Calculated properties

O vacancy close to the GaN(0001)/Al₂O₃ interface, 2.9 Å deep in a-Al₂O₃ on N-face GaN (0001̄), interface 2, 3 Al neighbours | TASK (remark: one site in one model; a metastable level in HSE06; includes a wider rearrangement of the stack; a lower structure may be missing; the same calculation in HSE06 missed its lab check) | Fermi level position above the GaN VBM where the stable charge state changes between +2 and +1: 1.45 eV
N vacancy close to the GaN(11̄00)/SiO₂ interface, 1.8 Å into the GaN from interface 2, site bonded to 4 Ga | r2SCAN meta-GGA (remark: one site in one model; one charge is only metastable; the same calculation in HSE06 missed its lab check) | Fermi level position above the GaN VBM where the stable charge state changes between 0 and -1: 2.56 eV
interstitial H near the interface of pseudomorphic Al0.25Ga0.75N on GaN(0001), 2.5 Å into the Al0.25Ga0.75N from interface 1, the Ga face, (0001), of GaN against Al0.25Ga0.75N, bonded to 1 Ga + 1 N at charge +1, bonded to 1 Al + 2 Ga at charge -1 | HISS (remark: one site in one model; a metastable level in HSE06; the same calculation in HSE06 missed its lab check) | Fermi level position above the GaN VBM where the stable charge state changes between 0 and -1: 2.34 eV
interstitial H near Si₃N₄ on polar GaN faces, 1.8 Å deep in a-Si₃N₄ from interface 2 with the (0001̄) N face of GaN, coordination 1 N (q = +1), 1 Si (q = -1) | HSE06 hybrid DFT (remark: one site in one model; one charge is only metastable; the H stays a proton, with its electrons on the stack's own atoms; this method missed its lab check) | Fermi level position above the GaN VBM where the stable charge state changes between +1 and 0: 3.86 eV | Ec − E(+1/0), GaN: -0.65 eV | ε(+1/0) − E_VBM, a-Si₃N₄: 3.52 eV | trap level (+1/0) below EC of a-Si₃N₄: 0.92 eV